Zr2LaKO6 [Amm2, no. 38] / MACE-MPA-0 (machine-learned potential) / lowest optical phonon at the zone centre (negative if imaginary): -34.86 cm⁻¹
ordered AlSb0.25As0.75 [Amm2, no. 38] / GFN1-xTB (tight binding) / lowest optical phonon at the zone centre (negative if imaginary): -37.68 cm⁻¹
MoMnP2 [P-3m1, no. 164] / PET-OMat-S (machine-learned potential) / lowest optical phonon at the zone centre (negative if imaginary): 177.4 cm⁻¹
cobalt bromide, two-dimensional crystal / PBEsol / lowest optical phonon at the zone centre (negative if imaginary): 89.57 cm⁻¹
CuNi2Ti [Fm-3m, no. 225] / PBEsol / lowest optical phonon at the zone centre (negative if imaginary): 169.8 cm⁻¹
B11 AgTi / MACE-MPA-0 (machine-learned potential) / lowest optical phonon at the zone centre (negative if imaginary): 85.10 cm⁻¹
Na2KPS4 [I-42m, no. 121], at the lattice parameters of KAg2PS4 / PBE / lowest optical phonon at the zone centre (negative if imaginary): 33.68 cm⁻¹
cubic barium zirconate / PBE / lowest optical phonon at the zone centre (negative if imaginary): 93.83 cm⁻¹
wurtzite AlAs [P63mc] / GFN1-xTB (tight binding) / lowest optical phonon at the zone centre (negative if imaginary): 38.25 cm⁻¹
GaAgSeTe [P4/mmm, no. 123] / PET-OMAD-S (machine-learned potential) / lowest optical phonon at the zone centre (negative if imaginary): -56.96 cm⁻¹
In2AuCu2 [P3m1, no. 156] / PET-OMat-S (machine-learned potential) / lowest optical phonon at the zone centre (negative if imaginary): 51.40 cm⁻¹
ordered AlSe0.875S0.125 [Cm, no. 8] / MACE-MPA-0+D3(BJ) (machine-learned potential) / lowest optical phonon at the zone centre (negative if imaginary): 24.22 cm⁻¹
Ga3P2As [P3m1, no. 156] / PBE / lowest optical phonon at the zone centre (negative if imaginary): 62.14 cm⁻¹
zabuyelite (lithium carbonate) [C2/c, no. 15], biaxial ε_∥ = +1.6%, (001) plane / PBEsol / lowest optical phonon at the zone centre (negative if imaginary): 96.34 cm⁻¹ / mean electronic relative permittivity: 2.463 / long-wavelength refractive index (mean over directions): 1.569; vs experiment: unstrained Li2CO3 (monoclinic, C2/c): refractive index = 1.43 (at 589 nm, lower of two listed values)
AlGa2P3 [I-4m2, no. 119], biaxial ε_∥ = +1.5%, (001) plane / MACE-MPA-0 (machine-learned potential) / lowest optical phonon at the zone centre (negative if imaginary): 92.36 cm⁻¹
PdZrS4 [P2/m, no. 10], biaxial ε_∥ = -1.2%, (100) plane / r2SCAN+rVV10 / lowest optical phonon at the zone centre (negative if imaginary): -80.54 cm⁻¹
MoSSe [P6_3mc, no. 186], biaxial ε_∥ = +0.8%, (0001) plane / rev-vdW-DF2 / lowest optical phonon at the zone centre (negative if imaginary): 27.94 cm⁻¹
VWO4 [Cmmm, no. 65] / PET-OMat-S (machine-learned potential) (remark: doubtful: it relaxed to a cell whose proportions differ from the given one's by over 8%) / lowest optical phonon at the zone centre (negative if imaginary): 152.9 cm⁻¹
Ag4PdCuSn2 [Pm] / PET-OMat-S (machine-learned potential) / lowest optical phonon at the zone centre (negative if imaginary): 55.74 cm⁻¹
Al3O4 [Fd-3m, no. 227] / PET-OMat-S (machine-learned potential) / lowest optical phonon at the zone centre (negative if imaginary): -50.43 cm⁻¹
Cd2SeTe [R3m], +3% biaxial strain in the (0001) plane / PET-OMat-S (machine-learned potential) / lowest optical phonon at the zone centre (negative if imaginary): 32.37 cm⁻¹
Bi3As5O12 [P1, no. 1] / SevenNet-0+D3(BJ) (machine-learned potential) / lowest optical phonon at the zone centre (negative if imaginary): 18.37 cm⁻¹
boron antimonide, two-dimensional crystal / LDA / lowest optical phonon at the zone centre (negative if imaginary): 125.9 cm⁻¹
ZrCuAl2 [P4/nmm] / PBE / lowest optical phonon at the zone centre (negative if imaginary): 126.1 cm⁻¹
α-quartz SiO2 [P3221], -3.6% uniaxial strain along [0001] / PBE / lowest optical phonon at the zone centre (negative if imaginary): 116.1 cm⁻¹ / mean electronic relative permittivity: 2.451; vs experiment: unstrained SiO2 (α-quartz, P3121): electronic permittivity = 2.4
In2Si3O9 [P63/mcm] / MACE-MPA-0 (machine-learned potential) / lowest optical phonon at the zone centre (negative if imaginary): 88.90 cm⁻¹
ordered Ge0.5Sn0.5O2 [P2_1/c, no. 14], (001)-plane biaxial strain: +1.6%, cell clamped out of plane / PBE / lowest optical phonon at the zone centre (negative if imaginary): 122.5 cm⁻¹
rhombohedral perovskite cesium germanium trichloride, (0001)-plane biaxial strain: +1.5%, cell clamped out of plane / PBE / lowest optical phonon at the zone centre (negative if imaginary): 22.59 cm⁻¹
PdCo5 [P-3m1, no. 164] / EAM (force field) / lowest optical phonon at the zone centre (negative if imaginary): 32.72 cm⁻¹
HfSnO4 [Cmmm] / PBEsol / lowest optical phonon at the zone centre (negative if imaginary): 119.2 cm⁻¹ / mean electronic relative permittivity: 4.523 / long-wavelength refractive index (mean over directions): 2.127
ordered Si0.5Ge0.5 [P6_3/mmc, no. 194] / PET-OMat-S (machine-learned potential) / lowest optical phonon at the zone centre (negative if imaginary): 64.75 cm⁻¹
Cd2CaP2 [P-3m1, no. 164] / PBE / lowest optical phonon at the zone centre (negative if imaginary): 74.08 cm⁻¹